Relaxed structures from a DFT study of O3 adsorbed on α-cristobalite SiO2(101) with 4.9 Cl per nm²

They can include metastable forms and reference structures, such as a clean host or a free molecule. Learned potentials proposed many of the starting structures, and made any amorphous part.

A slab (Cl8H8O59Si32), relaxed in r2SCAN+rVV10 with the first 40 atoms held:
107
Lattice="12.8567 0 0 -2.0524 12.6918 0 0 0 26" pbc="T T F"
H 7.08 2.814 5
H 3.353 5.987 5
H -0.375 9.16 5
H 8.755 12.333 5
H 1.73 0.184 5.474
H 10.859 3.357 5.474
H 7.132 6.53 5.474
H 3.405 9.703 5.474
O 5.86 1.102 6.332
O 2.133 4.275 6.332
O 11.262 7.448 6.332
O 7.535 10.621 6.332
Si 6.589 2.542 6.355
Si 2.862 5.715 6.355
Si -0.866 8.888 6.355
Si 8.264 12.061 6.355
Si 2.254 0.294 6.843
O 9.267 0.518 6.773
Si 11.383 3.467 6.843
O 5.539 3.691 6.773
Si 7.656 6.64 6.843
O 1.812 6.864 6.773
Si 3.929 9.813 6.843
O 10.941 10.037 6.773
O 0 2.816 6.898
O 9.129 5.989 6.898
O 5.402 9.162 6.898
O 1.675 12.335 6.898
Si 5.232 0.017 7.345
O 2.383 1.84 7.29
Si 1.505 3.19 7.345
O 11.512 5.013 7.29
Si 10.634 6.363 7.345
O 7.785 8.186 7.29
Si 6.907 9.536 7.345
O 4.058 11.358 7.29
O 7.806 2.577 7.414
O 4.078 5.75 7.414
O 0.351 8.923 7.414
O 9.48 12.096 7.414
Si 9.104 1.718 7.843
Si 5.376 4.891 7.842
Si 1.649 8.064 7.841
Si 10.778 11.238 7.844
O 10.407 2.674 7.866
O 6.679 5.847 7.866
O 2.953 9.02 7.866
O -0.774 12.193 7.865
O 5.267 0.643 8.836
O 1.539 3.827 8.832
O 10.667 6.992 8.834
O 6.938 10.164 8.835
O 8.907 1.11 9.324
O 5.176 4.284 9.322
O 1.449 7.456 9.32
O 10.58 10.642 9.328
O 0.341 2.085 10.342
Si 1.049 3.537 10.342
Si 10.174 6.711 10.344
Si 6.452 9.895 10.35
Si 4.786 0.375 10.352
O 9.453 5.268 10.369
O 5.725 8.455 10.385
O 2.018 11.621 10.395
O 11.054 0.616 10.788
Si 9.576 1.263 10.788
O 3.735 1.517 10.792
O 7.318 3.777 10.785
Si 5.844 4.436 10.785
O -0.007 4.668 10.805
O 3.596 6.95 10.782
Si 2.118 7.603 10.784
O 9.115 7.844 10.787
O -0.124 10.139 10.778
Si -1.606 10.78 10.794
O 5.409 11.04 10.797
O 9.717 2.816 11.201
O 5.993 5.99 11.195
O 2.262 9.154 11.204
O -1.476 12.329 11.232
Si 12.539 0.971 11.305
Si 8.802 4.135 11.31
Si 5.078 7.309 11.313
Si 1.357 10.481 11.32
O 6.042 0.449 11.363
O 2.298 3.602 11.363
O 11.428 6.775 11.357
O 7.712 9.955 11.357
O 8.637 0.491 11.842
Si 3.58 2.743 11.835
O 4.897 3.67 11.837
Si -0.152 5.909 11.833
O 1.174 6.822 11.828
Si 8.982 9.077 11.823
O 10.324 9.963 11.824
Si 5.26 12.268 11.84
Cl 12.498 1.711 13.192
Cl 8.73 4.762 13.231
Cl 5 7.921 13.239
Cl 1.274 11.089 13.246
Cl 3.31 2.071 13.716
Cl -0.432 5.273 13.726
Cl 8.704 8.404 13.707
Cl 4.971 11.599 13.718
O 8.75 11.807 13.668
O 10.745 11.504 14.427
O 9.511 11.573 14.649

A slab (Cl8H8O59Si32), relaxed in r2SCAN+rVV10 with the first 40 atoms held:
107
Lattice="12.8567 0 0 -2.0524 12.6918 0 0 0 26" pbc="T T F"
H 7.08 2.814 5
H 3.353 5.987 5
H -0.375 9.16 5
H 8.755 12.333 5
H 1.73 0.184 5.474
H 10.859 3.357 5.474
H 7.132 6.53 5.474
H 3.405 9.703 5.474
O 5.86 1.102 6.332
O 2.133 4.275 6.332
O 11.262 7.448 6.332
O 7.535 10.621 6.332
Si 6.589 2.542 6.355
Si 2.862 5.715 6.355
Si -0.866 8.888 6.355
Si 8.264 12.061 6.355
Si 2.254 0.294 6.843
O 9.267 0.518 6.773
Si 11.383 3.467 6.843
O 5.539 3.691 6.773
Si 7.656 6.64 6.843
O 1.812 6.864 6.773
Si 3.929 9.813 6.843
O 10.941 10.037 6.773
O 0 2.816 6.898
O 9.129 5.989 6.898
O 5.402 9.162 6.898
O 1.675 12.335 6.898
Si 5.232 0.017 7.345
O 2.383 1.84 7.29
Si 1.505 3.19 7.345
O 11.512 5.013 7.29
Si 10.634 6.363 7.345
O 7.785 8.186 7.29
Si 6.907 9.536 7.345
O 4.058 11.358 7.29
O 7.806 2.577 7.414
O 4.078 5.75 7.414
O 0.351 8.923 7.414
O 9.48 12.096 7.414
Si 9.105 1.718 7.843
Si 5.376 4.892 7.841
Si 1.649 8.064 7.841
Si 10.778 11.237 7.843
O 10.407 2.675 7.865
O 6.679 5.847 7.865
O 2.952 9.02 7.866
O -0.774 12.192 7.865
O 5.263 0.643 8.837
O 1.54 3.826 8.833
O 10.664 6.989 8.835
O 6.94 10.162 8.837
O 8.916 1.112 9.323
O 5.176 4.284 9.321
O 1.448 7.456 9.32
O 10.576 10.637 9.326
Si 4.758 0.378 10.345
Si 1.042 3.552 10.343
Si 10.169 6.732 10.349
Si 6.445 9.899 10.349
O 0.32 2.107 10.353
O 9.437 5.295 10.397
O 5.715 8.461 10.386
O 1.974 11.631 10.375
O 11.047 0.623 10.815
Si 9.571 1.275 10.794
O 3.717 1.531 10.78
O 7.316 3.782 10.791
Si 5.842 4.441 10.785
O -0.006 4.695 10.79
O 3.59 6.955 10.788
Si 2.114 7.611 10.784
O 9.128 7.886 10.777
O -0.145 10.125 10.796
Si -1.619 10.786 10.793
O 5.397 11.049 10.781
O 9.719 2.831 11.195
O 5.989 5.996 11.193
O 2.259 9.167 11.19
O -1.469 12.341 11.207
Si 12.54 0.979 11.311
Si 8.798 4.144 11.323
Si 5.073 7.313 11.315
Si 1.341 10.485 11.312
O 6 0.434 11.374
O 2.287 3.614 11.369
O 11.425 6.795 11.361
O 7.691 9.963 11.373
O 8.597 0.518 11.825
Si 3.571 2.752 11.831
O 4.89 3.676 11.834
Si -0.156 5.926 11.831
O 1.168 6.843 11.835
Si 8.972 9.098 11.838
O 10.294 10.017 11.843
Si 5.24 12.273 11.824
Cl 12.551 1.667 13.217
Cl 4.998 7.923 13.242
Cl 1.283 11.099 13.238
Cl 8.719 4.738 13.253
O 8.614 11.86 13.595
Cl 3.317 2.073 13.711
Cl -0.438 5.265 13.715
Cl 8.699 8.382 13.702
Cl 4.986 11.593 13.709
O 9.834 0.865 14.629
O 8.205 12.375 14.671

A slab (Cl8H8O59Si32), relaxed in r2SCAN+rVV10 with the first 40 atoms held:
107
Lattice="12.8567 0 0 -2.0524 12.6918 0 0 0 26" pbc="T T F"
H 7.08 2.814 5
H 3.353 5.987 5
H -0.375 9.16 5
H 8.755 12.333 5
H 1.73 0.184 5.474
H 10.859 3.357 5.474
H 7.132 6.53 5.474
H 3.405 9.703 5.474
O 5.86 1.102 6.332
O 2.133 4.275 6.332
O 11.262 7.448 6.332
O 7.535 10.621 6.332
Si 6.589 2.542 6.355
Si 2.862 5.715 6.355
Si -0.866 8.888 6.355
Si 8.264 12.061 6.355
Si 2.254 0.294 6.843
O 9.267 0.518 6.773
Si 11.383 3.467 6.843
O 5.539 3.691 6.773
Si 7.656 6.64 6.843
O 1.812 6.864 6.773
Si 3.929 9.813 6.843
O 10.941 10.037 6.773
O 0 2.816 6.898
O 9.129 5.989 6.898
O 5.402 9.162 6.898
O 1.675 12.335 6.898
Si 5.232 0.017 7.345
O 2.383 1.84 7.29
Si 1.505 3.19 7.345
O 11.512 5.013 7.29
Si 10.634 6.363 7.345
O 7.785 8.186 7.29
Si 6.907 9.536 7.345
O 4.058 11.358 7.29
O 7.806 2.577 7.414
O 4.078 5.75 7.414
O 0.351 8.923 7.414
O 9.48 12.096 7.414
Si 9.103 1.718 7.841
Si 5.376 4.891 7.842
Si 1.649 8.064 7.843
Si 10.779 11.238 7.843
O 10.407 2.674 7.866
O 6.679 5.847 7.866
O 2.953 9.019 7.865
O -0.775 12.195 7.865
O 5.269 0.655 8.832
O 1.534 3.815 8.836
O 10.667 6.989 8.836
O 6.936 10.162 8.837
O 8.904 1.111 9.32
O 5.175 4.283 9.32
O 1.447 7.463 9.325
O 10.593 10.633 9.325
Si 4.77 0.378 10.341
Si 1.04 3.558 10.35
Si 10.171 6.724 10.348
Si 6.432 9.895 10.345
O 1.996 11.625 10.345
O 0.308 2.121 10.399
O 9.442 5.285 10.382
O 5.702 8.457 10.376
O 11.043 0.608 10.791
Si 9.569 1.266 10.785
O 3.721 1.52 10.791
O 7.317 3.781 10.787
Si 5.841 4.437 10.784
O -0.001 4.712 10.779
O 3.582 6.951 10.796
Si 2.108 7.614 10.792
O 9.12 7.872 10.779
O -0.132 10.145 10.819
Si -1.61 10.793 10.796
O 5.391 11.047 10.782
O 9.716 2.821 11.193
O 5.985 5.993 11.192
O 2.26 9.168 11.205
O -1.466 12.348 11.202
Si 12.524 0.971 11.325
Si 8.8 4.139 11.313
Si 5.068 7.31 11.313
Si 1.362 10.499 11.309
O 6.014 0.438 11.369
O 2.297 3.621 11.361
O 11.415 6.788 11.373
O 7.676 9.953 11.371
O 8.617 0.502 11.833
Si 3.571 2.75 11.832
O 4.896 3.667 11.835
Si -0.159 5.926 11.838
O 1.162 6.847 11.843
Si 8.965 9.096 11.822
O 10.274 10.028 11.825
Si 5.246 12.27 11.832
Cl 8.727 4.751 13.239
Cl 5.008 7.926 13.239
Cl 1.392 11.194 13.212
Cl 12.442 1.568 13.255
O -0.52 8.719 13.596
Cl 3.288 2.092 13.715
Cl -0.431 5.214 13.704
Cl 8.707 8.415 13.706
Cl 4.996 11.593 13.714
O -1.358 10.47 14.534
O -0.978 9.276 14.632

A slab (Cl8H8O59Si32), relaxed in r2SCAN+rVV10 with the first 40 atoms held:
107
Lattice="12.8567 0 0 -2.0524 12.6918 0 0 0 26" pbc="T T F"
H 7.08 2.814 5
H 3.353 5.987 5
H -0.375 9.16 5
H 8.755 12.333 5
H 1.73 0.184 5.474
H 10.859 3.357 5.474
H 7.132 6.53 5.474
H 3.405 9.703 5.474
O 5.86 1.102 6.332
O 2.133 4.275 6.332
O 11.262 7.448 6.332
O 7.535 10.621 6.332
Si 6.589 2.542 6.355
Si 2.862 5.715 6.355
Si -0.866 8.888 6.355
Si 8.264 12.061 6.355
Si 2.254 0.294 6.843
O 9.267 0.518 6.773
Si 11.383 3.467 6.843
O 5.539 3.691 6.773
Si 7.656 6.64 6.843
O 1.812 6.864 6.773
Si 3.929 9.813 6.843
O 10.941 10.037 6.773
O 0 2.816 6.898
O 9.129 5.989 6.898
O 5.402 9.162 6.898
O 1.675 12.335 6.898
Si 5.232 0.017 7.345
O 2.383 1.84 7.29
Si 1.505 3.19 7.345
O 11.512 5.013 7.29
Si 10.634 6.363 7.345
O 7.785 8.186 7.29
Si 6.907 9.536 7.345
O 4.058 11.358 7.29
O 7.806 2.577 7.414
O 4.078 5.75 7.414
O 0.351 8.923 7.414
O 9.48 12.096 7.414
Si 9.105 1.718 7.843
Si 5.376 4.892 7.841
Si 1.649 8.064 7.841
Si 10.778 11.237 7.843
O 10.407 2.676 7.865
O 6.679 5.847 7.865
O 2.952 9.02 7.866
O -0.775 12.192 7.865
O 5.262 0.642 8.837
O 1.54 3.827 8.832
O 10.663 6.988 8.836
O 6.94 10.162 8.837
O 8.918 1.113 9.325
O 5.176 4.284 9.32
O 1.447 7.456 9.32
O 10.575 10.637 9.325
Si 4.755 0.376 10.345
O 0.318 2.106 10.346
Si 1.04 3.551 10.341
Si 10.168 6.731 10.349
Si 6.443 9.898 10.348
O 9.435 5.295 10.398
O 5.713 8.459 10.384
O 1.971 11.63 10.374
O 11.047 0.625 10.821
Si 9.57 1.275 10.796
O 3.716 1.53 10.78
O 7.314 3.781 10.793
Si 5.84 4.44 10.785
O -0.008 4.694 10.79
O 3.588 6.954 10.788
Si 2.113 7.611 10.784
O 9.127 7.886 10.778
O -0.147 10.124 10.797
Si -1.62 10.787 10.793
O 5.394 11.047 10.779
O 9.716 2.83 11.2
O 5.988 5.995 11.194
O 2.257 9.167 11.191
O -1.469 12.341 11.206
Si 12.542 0.98 11.31
Si 8.795 4.144 11.325
Si 5.072 7.313 11.314
Si 1.339 10.484 11.312
O 5.998 0.432 11.374
O 2.285 3.611 11.37
O 11.424 6.794 11.362
O 7.688 9.962 11.373
O 8.595 0.514 11.825
Si 3.57 2.751 11.831
O 4.888 3.676 11.833
Si -0.158 5.924 11.831
O 1.167 6.841 11.834
Si 8.97 9.099 11.839
O 10.291 10.019 11.843
Si 5.237 12.271 11.823
Cl 12.57 1.674 13.214
Cl 4.998 7.923 13.241
Cl 1.281 11.1 13.238
Cl 8.716 4.741 13.255
O 8.612 11.881 13.592
Cl 3.32 2.072 13.712
Cl -0.439 5.265 13.715
Cl 8.698 8.385 13.703
Cl 4.982 11.589 13.707
O 9.834 0.932 14.551
O 8.166 12.431 14.636

A slab (Cl8H8O59Si32), relaxed in r2SCAN+rVV10 with the first 40 atoms held:
107
Lattice="12.8567 0 0 -2.0524 12.6918 0 0 0 26" pbc="T T F"
H 7.08 2.814 5
H 3.353 5.987 5
H -0.375 9.16 5
H 8.755 12.333 5
H 1.73 0.184 5.474
H 10.859 3.357 5.474
H 7.132 6.53 5.474
H 3.405 9.703 5.474
O 5.86 1.102 6.332
O 2.133 4.275 6.332
O 11.262 7.448 6.332
O 7.535 10.621 6.332
Si 6.589 2.542 6.355
Si 2.862 5.715 6.355
Si -0.866 8.888 6.355
Si 8.264 12.061 6.355
Si 2.254 0.294 6.843
O 9.267 0.518 6.773
Si 11.383 3.467 6.843
O 5.539 3.691 6.773
Si 7.656 6.64 6.843
O 1.812 6.864 6.773
Si 3.929 9.813 6.843
O 10.941 10.037 6.773
O 0 2.816 6.898
O 9.129 5.989 6.898
O 5.402 9.162 6.898
O 1.675 12.335 6.898
Si 5.232 0.017 7.345
O 2.383 1.84 7.29
Si 1.505 3.19 7.345
O 11.512 5.013 7.29
Si 10.634 6.363 7.345
O 7.785 8.186 7.29
Si 6.907 9.536 7.345
O 4.058 11.358 7.29
O 7.806 2.577 7.414
O 4.078 5.75 7.414
O 0.351 8.923 7.414
O 9.48 12.096 7.414
Si 9.103 1.718 7.841
Si 5.379 4.893 7.842
Si 1.649 8.065 7.843
Si 10.778 11.237 7.843
O 10.406 2.674 7.866
O 6.679 5.851 7.863
O 2.952 9.02 7.865
O -0.775 12.192 7.865
O 5.258 0.641 8.837
O 1.534 3.816 8.838
O 10.673 6.995 8.83
O 6.932 10.161 8.838
O 8.898 1.108 9.319
O 5.209 4.288 9.324
O 1.446 7.461 9.323
O 10.576 10.636 9.325
Si 4.748 0.405 10.349
Si 1 3.571 10.342
Si 10.142 6.77 10.334
O 0.246 2.144 10.368
O 9.353 5.362 10.377
O 5.663 8.514 10.413
Si 6.421 9.937 10.352
O 1.957 11.663 10.406
O 9.126 7.959 10.721
O 11.015 0.607 10.819
Si 9.553 1.291 10.784
O 3.71 1.573 10.757
Si 5.835 4.476 10.804
O -0.03 4.742 10.754
O 3.566 6.966 10.819
Si 2.093 7.628 10.794
O -0.159 10.143 10.818
Si -1.629 10.812 10.793
O 5.4 11.118 10.761
O 7.298 3.799 10.896
O 9.723 2.857 11.143
O 5.986 6.04 11.18
O 2.244 9.188 11.188
O -1.472 12.374 11.173
Si 12.504 0.986 11.313
Si 8.812 4.172 11.314
Si 5.051 7.343 11.333
Si 1.329 10.504 11.331
O 5.988 0.48 11.38
O 2.224 3.608 11.394
O 11.38 6.812 11.368
O 7.663 9.998 11.383
Si 3.541 2.782 11.818
O 4.821 3.752 11.82
Si -0.192 5.948 11.822
O 1.126 6.876 11.839
Si 8.955 9.135 11.819
Si 5.228 12.319 11.834
O 8.586 0.573 11.851
O 10.262 10.078 11.852
O 8.957 4.755 12.859
Cl 12.467 1.595 13.242
Cl 4.986 7.921 13.269
Cl 1.272 11.097 13.263
Cl 3.35 2.075 13.702
Cl -0.473 5.242 13.688
Cl 8.695 8.355 13.658
Cl 4.967 11.603 13.698
O 9.104 3.567 13.81
Cl 6.62 3.01 14.355
O 8.254 3.699 14.774
